First-principles data

With DFT-PBEsol, we obtain for KH2OBr3 [Pc] a volume per atom of 23.2 Å³/atom.

With DFT-PBEsol, we obtain for ordered Mg₀.₄Zn₀.₆O [Cm] an E_form of -1.97 eV per atom.